Simulation summary

DFT-r2SCAN gives Ca2In4Si3Ge (Cm) a DOS within ~0.4 eV of EF of 0.126 states/eV per atom, an ω_max(Γ) of the simulation cell of 305.8 cm⁻¹ and an enthalpy of mixing ΔH_mix from the P-3m1 end members CaIn2Ge2 and CaIn2Si2 of 0.327 meV atom⁻¹.
DFT-HSE06 predicts that AgMg4Zn (Cmmm) has a DOS within ~0.4 eV of EF of 0.289 states/eV per atom and an ω_max(Γ) of the simulation cell of 242.0 cm⁻¹.
rev-vdW-DF2 predicts that Zr2Ti4CuAgN2 (I4/mmm) has a DOS within ~0.4 eV of EF of 0.808 states/eV per atom.
DFT-r2SCAN gives Ba2SrCa7Mg2 (I4mm) a DOS within ~0.4 eV of EF of 1.111 states/eV per atom, an ω_max(Γ) of the simulation cell of 191.1 cm⁻¹ and an enthalpy of mixing ΔH_mix from the P4/mmm end members BaCa4Mg and BaSr4Mg of 4.32 meV atom⁻¹.